First-principles data

Within DFT (PBEsol), VFeSb (space group P63/mmc) (ε_[1-100] = +3%, uniaxial) is found to have an average transverse strain of -1.116 %.
Within DFT (r2SCAN), InAl2N3 (space group P3m1) (ε_[0001] = +2%, uniaxial) is found to have an average transverse strain of -0.378 %.
Within DFT (r2SCAN), ScAlCO (space group P63mc) (+0.8% uniaxial strain along [1-100]) is found to have an average transverse strain of -0.156 %.
Mg3BN3 (space group P4/mmm) (ε_[110] = +2.4%, uniaxial) was studied in DFT (r2SCAN), where its average transverse strain equals -0.649 %.
AlBP2 (space group P3m1) (+1.5% uniaxial strain along [1-100]) was studied in DFT (r2SCAN), where its average transverse strain equals -0.243 %.
Within DFT (r2SCAN), Hf2ZrCN2 (space group P3m1) (ε_[11-20] = +1.5%, uniaxial) is found to have an average transverse strain of -0.330 %.
CdAs2 (space group I4122) (ε_[110] = -0.8%, uniaxial) was studied in DFT (r2SCAN), where its average transverse strain equals 0.147 %.
KHBr2 (space group R-3m) (-2.4% uniaxial strain along [1-100]) was studied in hybrid DFT (HSE06), where its average transverse strain equals 0.844 %.
Within DFT (r2SCAN), hexagonal La2O3 (space group P-3m1) (ε_[11-20] = +3%, uniaxial) is found to have an average transverse strain of -1.154 %.
Sn2Si2Ge (space group R3m) (-0.8% uniaxial strain along [0001]) was studied in DFT (r2SCAN), where its average transverse strain equals 0.146 %.
MgGeN2 (space group P3m1) (ε_[0001] = -1%, uniaxial) was studied in DFT (r2SCAN), where its average transverse strain equals 0.191 %.
anti-CdI2-type Ti2O (ε_[1-100] = +2%, uniaxial) was studied in DFT (r2SCAN), where its average transverse strain equals -0.461 %.